hydroxylated (101) surface of α-cristobalite SiO2, 4.9 OH nm⁻², all single silanols, reaction O-SiMe(OMe)2* + O3 → O-Si(OMe)2(OOOMe)* (oxidant's insertion; following O-H* + SiMe(OMe)3 → O-SiMe(OMe)2* + MeOH; the grafted Si is bonded to one O of the surface), 1.63 nm² surface cell
functional: transition-state theory on HSE06-D3(BJ)//r2SCAN+rVV10
remark: not checked against measurements; a spin crossing wasn't calculated; one determinant describes ozone poorly; other bonds change too
log10[k(300 °C)/s⁻¹], starting from the adsorbed state: 0.0
log10[k(400 °C)/s⁻¹], starting from the adsorbed state: 1.7